Computed values

| Formula | Symmetry | System | Functional | Remark | Result |
|---|---|---|---|---|---|
| Al2Ga3N4P | Imm2, No. 44 | - | r²SCAN | - | highest Γ-point phonon frequency of the simulation cell 728.2 1/cm; ΔH_mix relative to Al5N4P (Imm2) and Ga5N4P (Imm2) 7.336 meV/atom |
| L11 PdPt | R-3m, No. 166 | - | HISS | - | calculated bandgap 0.00 eV |
| Na2CdSTe | P3m1, No. 156 | +2.25% [1-100]/[0001] shear strain | GGA-PBEsol | without LO-TO splitting | highest optical phonon frequency at Γ 252 1/cm |
| ZrCu2Ni2Ga | Imm2, No. 44 | - | HSE12 | - | cell volume per atom 13.3 Å^3/atom |
| Ta2HfSi2C5 | P3m1, No. 156 | - | HSE | - | density of states N(E) averaged over approximately E_F ± 0.2 eV 0.155 states/eV per atom |
| Na3NbSe4 | I-43m, No. 217 | - | GGA-PBEsol | - | ΔE_f -0.92 eV/atom |
| Cd2Hg2SSe3 | Pm, No. 6 | - | HISS | - | electron effective mass m* 0.09 m_0 |
| K2HfH6 | P-62m, No. 189 | +1.5% (0001) biaxial strain | GGA-PBEsol | - | cell volume per atom 12.6 Å^3/atom |
| SrGe2Br6 | C2/m | - | EV93 | doubtful | electron effective mass m* 0.69 m_0 |
| Y3BiO2S4 | Cm, No. 8 | - | GGA-PBEsol | - | compression modulus 93 GPa |
| Mo2Si | I4/mcm, No. 140 | +1.8% [100]/[001] shear strain | GGA-PBEsol | - | density of states N(E) averaged over approximately E_F ± 0.2 eV 0.777 states/eV per atom; strain energy E_s 2.120 meV/atom; shear stress component 2.663 GPa |
| ZrRuRhZn | Pmmm, No. 47 | - | GGA-PBEsol | - | lowest Γ-point phonon frequency excluding acoustic modes (imaginary reported as negative) 124.6 1/cm; λ_e-ph 0.405; electron mean free path at 300 K 8.083 nm |
| HgPb3Se3Te | R3m, No. 160 | at a pressure of 6 GPa | r²SCAN | - | volumetric mass density 9.738 g/cc; mean NN distance 2.820 Å; smallest first-neighbour distance of lead 3.002 Å; maximum distance from Pb to its first-shell neighbors 3.276 Å; ΔV/V_0 -21.83 % |
| H4SnNI3 | R3 | - | r²SCAN | - | ΔE_f -0.55 eV/atom |
| NiSn | P63/mmc, No. 194 | - | LDA | - | lowest Γ-point phonon frequency excluding acoustic modes (imaginary reported as negative) 145.7 1/cm |
| Ag3TiF7 | R3m, No. 160 | under uniaxial strain of +2% in the [11-20] direction, other dimensions fixed | GGA-PBEsol | - | strain energy E_s 1.364 meV/atom; uniaxial normal stress (compression negative) 1.603 GPa |